DFT results

[r2SCAN+rVV10] α-cristobalite SiO2(101) slab with single (Q3) silanols at a coverage of 4.9 nm⁻², O atom (in C4H12NO3Si; bonded to H and O; accepting 2 H bonds from O, donating an H bond to O) of the adsorbed product of the step O-SiMe2(NMe2)* + O3 → O-SiMe2(NMeCH2-OOOH)* (earlier: SiMe2(NMe2)2 binds at O-H and loses NMe2 as HNMe2), adsorbate coverage of 0.61 per nm² (remark: the product may have lower forms): bond distance R(O–H) = 1.01 Å, internuclear distance of the oxygen-oxygen bond = 1.41 Å, smallest hydrogen–acceptor separation in hydrogen bonds donated to this atom by oxygen = 1.86 Å, H···O distance of the donated hydrogen bond = 1.56 Å, height along the surface normal, measured from the adsorbate-free slab's topmost heavy atom = 1.0 Å
[r2SCAN+rVV10] hydroxylated α-Al2O3(0001) slab carrying 15.3 bridging OH groups per square nanometer of surface, surface O atom (bonded to H and 2 Al, and to Ga of the adsorbate; donating 2 H bonds to O; 0.2 Å above the adsorbate-free surface's top heavy atom) beside intact adsorbed GaCl3, adsorbate coverage of 0.73 per nm²: bond distance R(O–H) = 0.99 Å, minimum bond distance r_min(O–Al) = 1.93 Å, longest O-Al bond distance = 2.26 Å, O–Ga(ads) bond length = 1.91 Å, shortest H···acceptor distance for H-bonds donated to O = 1.95 Å